Simulation summary

r2SCAN shifted to the HSE06 gap run on TiPtSi (F-43m, cubic) finished: n(0) = 3.81, high-frequency dielectric constant = 14.5, optical constant n at 589 nm = 4.57, direct absorption onset at α = 1 μm⁻¹ = 2.66 eV, calculated excess of the optical onset over the energy gap = 0.99 eV, direct absorption onset at α = 10 μm⁻¹ = 2.73 eV
r2SCAN+rVV10 shifted to the HSE06 gap run on K₃BSe₃ (C2/c, monoclinic) finished: n(0) = 1.94, high-frequency dielectric constant = 3.75, optical constant n at 589 nm = 2.02, long-wavelength birefringence = 0.218, optical birefringence at 589 nm = 0.269, Abbe number (νd) = 15
r2SCAN+U+rVV10 shifted to the HSE06 gap run on HgWCl₄ (P-1, triclinic) finished: n(0) = 2.22, high-frequency dielectric constant = 4.92, optical constant n at 589 nm = 2.46, long-wavelength birefringence = 0.321, optical birefringence at 589 nm = 0.665, direct absorption onset at α = 1 μm⁻¹ = 2.31 eV
r2SCAN shifted to the HSE06 gap run on PuF3 (P63/mmc) finished: n(0) = 1.69, high-frequency dielectric constant = 2.84, optical constant n at 589 nm = 1.70, long-wavelength birefringence = 0.022, optical birefringence at 589 nm = 0.023, Abbe number (νd) = 58; vs measured: PuF3 (P-3c1): refractive index 1.685 (at 589 nm, along c)
r2SCAN+rVV10 shifted to the HSE06 gap run on RbZnIF₂ (Cmcm, orthorhombic) finished: n(0) = 1.65, high-frequency dielectric constant = 2.71, optical constant n at 589 nm = 1.67, long-wavelength birefringence = 0.082, optical birefringence at 589 nm = 0.092, Abbe number (νd) = 35
r2SCAN+rVV10 shifted to the HSE06 gap run on RbNpPo₂ (R-3m, rhombohedral) finished: n(0) = 2.67, high-frequency dielectric constant = 7.12, optical constant n at 589 nm = 3.07, long-wavelength birefringence = 0.383, optical birefringence at 589 nm = 0.594, direct absorption onset at α = 1 μm⁻¹ = 1.65 eV
r2SCAN+U+rVV10 shifted to the HSE06 gap run on RbNiInCl₆ (P312, trigonal) finished: n(0) = 1.70, high-frequency dielectric constant = 2.90, optical constant n at 589 nm = 1.73, long-wavelength birefringence = 0.021, optical birefringence at 589 nm = 0.024, Abbe number (νd) = 38
r2SCAN+rVV10 shifted to the HSE06 gap run on C₄H₁₁NO₆P₂ (P-1, triclinic) finished: n(0) = 1.61, high-frequency dielectric constant = 2.61, optical constant n at 589 nm = 1.63, long-wavelength birefringence = 0.051, optical birefringence at 589 nm = 0.052, Abbe number (νd) = 75
r2SCAN shifted to the HSE06 gap run on Cs₂TiW₃O₁₂ (R-3m, rhombohedral) finished: n(0) = 2.23, high-frequency dielectric constant = 4.99, optical constant n at 589 nm = 2.34, long-wavelength birefringence = 0.093, optical birefringence at 589 nm = 0.106, Abbe number (νd) = 16
r2SCAN+rVV10 shifted to the HSE06 gap run on NaHgOsO₄ (Cmcm, orthorhombic) finished: n(0) = 2.00, high-frequency dielectric constant = 4.01, optical constant n at 589 nm = 2.14, long-wavelength birefringence = 0.062, optical birefringence at 589 nm = 0.116, direct absorption onset at α = 1 μm⁻¹ = 2.07 eV
r2SCAN+rVV10 shifted to the HSE06 gap run on Tl₂ZrI₅Cl (I4mm, tetragonal) finished: n(0) = 2.33, high-frequency dielectric constant = 5.44, optical constant n at 589 nm = 2.57, long-wavelength birefringence = 0.011, optical birefringence at 589 nm = 0.026, direct absorption onset at α = 1 μm⁻¹ = 2.48 eV
r2SCAN+U shifted to the HSE06 gap run on Na2LiCrCl6 (R3) finished: n(0) = 1.76, high-frequency dielectric constant = 3.08, optical constant n at 589 nm = 1.80, long-wavelength birefringence = 0.003, optical birefringence at 589 nm = 0.004, Abbe number (νd) = 26